DFT results

## trigonal InGaBP3 (space group P3m1)
GGA-PBEsol results
remark: without LO-TO splitting
highest zone-center phonon: 723 cm-1

## rhombohedral Zr2VMo (space group R-3m)
GGA-PBEsol results
magnetic moment: 0.00 μB/atom

## hexagonal AuRh3 (space group P-6m2)
rSCAN results
remark: doubtful: it includes the strain energy of another functional's geometry
formation energy: 0.16 eV/atom

## orthorhombic WTiRu2C4 (space group Pmm2)
SevenNet-0 (machine-learned potential) results
lowest optical phonon at the zone centre (negative if imaginary): -64.72 cm⁻¹